{"formula": "O4 Sn1 Zn2", "sg": "P4₁22", "case": "point defect Al_Zn, site 4a, first coordination shell 6 × O, average site–O distance 2.13 Å", "xc": "DD-RSH-CAM + a hydrogenic model with r2SCAN's band mass", "remark": "the host's gap may be too wide; this method missed its lab check", "transition level above valence band (+1/0) [eV]": 4.75, "transition level below conduction band (+1/0) [eV]": 0.03}
{"formula": "Ta on Mo's site beside a vacancy of Te in free-standing monolayer 2H-MoTe2", "xc": "rev-vdW-DF2", "remark": "such values missed their lab check", "transition level above valence band (+1/0) [eV]": -0.21, "transition level below conduction band (+1/0) [eV]": 1.32, "transition level relative to the vacuum level (+1/0) [eV]": -5.29, "transition level above valence band (0/-1) [eV]": 0.36, "transition level below conduction band (0/-1) [eV]": 0.75, "transition level relative to the vacuum level (0/-1) [eV]": -4.72}
{"formula": "wurtzite ZnO", "case": "Hᵢ–N_O pair, ground-state configuration in each charge state", "xc": "DD-r2SCAN", "remark": "not checked against measurements", "transition level above valence band (+1/0) [eV]": 0.76, "pressure coefficient of the transition level's height above the valence band (+1/0) [meV/GPa]": -37, "pressure coefficient of the transition level's depth below the conduction band (+1/0) [meV/GPa]": 53}
{"formula": "Ga1 In1 O4 Zn1", "sg": "R3m", "case": "point defect Cr_Zn", "xc": "DD-RSH-CAM", "remark": "less sure for a partly filled d or f shell; a charge may not be stable; the carriers may be the host's own; the host's gap may be too wide; this method missed its lab check", "transition level above valence band (+4/+3) [eV]": 0.07, "transition level below conduction band (+4/+3) [eV]": 4.39}